ThCo (space group Cmcm, No. 63) was studied in PBE, where its net moment equals 0.00 μB per atom. SrB2O4 (space group C2) was studied in r2SCAN+rVV10, where its net moment equals 0.00 μB per atom.